Simulation summary

* Sc3As2Te (P63/mmc), Br substituting for Te, 1 in 8: HSE06 density of states within about 0.4 eV of the Fermi energy 0.255 states/eV per atom